the gas-phase reaction Se(NMe2)2 + NH3 → Se(NH2)(NMe2) + HNMe2 was studied in PBE0-D3(BJ) (remark: not checked against measurements), where its ΔH(298 K) of reaction equals 15.6 kJ/mol and its entropy change of the reaction at 298 K and 1 bar equals 28 J/(mol K).